Simulation summary

H (interstitial) at the NiSi2/3C-SiC coincidence interface ((111)∥(111), both Si-terminated), most stable interstitial site, one solute atom per 1.13 nm², matched at 9:13 surface cells, rotated by 13.9°, SiC strained by 2.9% and 2.9%
functional: r2SCAN
remark: not checked against measurements; an idealized interface, with no sites tried inside the SiC
segregation energy referenced to an interstitial site in bulk NiSi2 (negative values favor segregation): -1.31 eV

(110) face of silicon capped with hydrogen atoms, reaction H* + H* → H2(g) (recombinative desorption) at two bonded surface atoms (Ge-H and Ge-H), 1.25 nm² simulation cell
functional: transition-state theory on HSE06-D3(BJ)//r2SCAN+rVV10 with a ωB97M-V cluster correction
remark: r2SCAN+rVV10 missed its lab check on barriers; a higher saddle may lie on the way; other bonds change too; the surface rearranged as it relaxed
common logarithm of the reaction rate constant over the barrier (s⁻¹) at T = 400 °C: -5.8
common logarithm of the reaction rate constant over the barrier (s⁻¹) at T = 600 °C: -1.3
common logarithm of the reaction rate constant over the barrier (s⁻¹) at T = 800 °C: 1.5
common logarithm of the reaction rate constant over the barrier (s⁻¹) at T = 1000 °C: 3.5

fluorite-type NiSi2, interstitial fluorine (F(i)) diffusion, path: the lowest for long-range travel
functional: RPBE
remark: not checked against measurements
migration barrier: 0.95 eV
activation volume for migration (positive when the barrier increases with pressure): 8.0 Å³
lowest slope of migration energy vs. tensile biaxial strain in the (001) plane among hop orientations: -111 meV/%
strain derivative of the migration barrier for biaxial strain in the (001) plane (tensile positive), maximum over orientations: 3 meV/%
(∂E_m/∂ε)_min over orientations, uniaxial stress along [100], tension positive: -37 meV/%
largest (most positive) strain coefficient of the migration energy among orientations, under uniaxial tension along [100]: 30 meV/%

Hf0.5Zr0.5O2 (polar orthorhombic Pca2₁) doped with Sr on 3.12% of the cation sublattice and charge-balanced by vacancies on 1.56% of O sites, biaxially strained (-3%) (001) film, one Zr16Hf15SrO63 special quasi-random supercell, monodomain state, direction 1 the long axis and direction 3 the polar axis, with P measured from fluorite
functional: r2SCAN
remark: not checked against measurements
e31: -0.57 C m⁻²
e32: -1.90 C m⁻²
e15: 0.01 C m⁻²
e24: 0.78 C m⁻²

amorphous 2:3:1 indium-gallium-zinc oxide, In atom (bonded to 6 O; 3.54 Å from the defect) at an O vacancy (charge +2; the missing O was bonded to 2 In, 1 Ga and 1 Zn; nearest metals Ga at 1.7 Å, Zn at 2.1 Å, In at 2.4 Å, In at 2.5 Å and In at 3.5 Å)
functional: r2SCAN
remark: such values missed their lab check, which had only other elements; a learned potential made the glass; includes a lasting rearrangement of the glass
C_Q (e²qQ/h) of ¹¹⁵In: -118 MHz
quadrupole asymmetry parameter η: 0.67

gas-phase electron-impact dissociative ionization PHBr + e⁻ → Br⁺ + PH + 2e⁻
functional: B2GP-PLYP-D3(BJ)//ωB97X-D3(BJ)
remark: not checked against measurements
thermochemical onset at 0 K: 14.34 eV

dissociation of adsorbed SiCl3CH3 into adsorbed CH3 and SiCl3 on Si-terminated hexagonal MoSi2(10-11)
functional: harmonic transition-state theory on RPBE//rev-vdW-DF2
log10 of the site-normalized backward rate constant in s⁻¹ at unit coverages, 300 °C: -5.6
log10 of the probability of reaction per surface impingement from the gas at 300 °C: -25.0

Bi5MgLa3 (P6_3/mcm), r2SCAN-relaxed structure
functional: r2SCAN + Boltzmann transport with a constant mean free path
remark: not checked against measurements; without dispersion, so weakly bound layers or chains may lie too far apart
[ρ(B) − ρ(0)]/ρ(0) (orbital, B ⊥ J, mean of three axes, Bλ = 100 T nm): 6.5 %
[ρ(B) − ρ(0)]/ρ(0) (orbital, B ⊥ J, mean of three axes, Bλ = 1000 T nm): 96 %
ordinary (orbital) longitudinal magnetoresistance averaged over three axes at a field–mean-free-path product of 100 T nm: 2.6 %
ordinary (orbital) longitudinal magnetoresistance averaged over three axes at a field–mean-free-path product of 1000 T nm: 27 %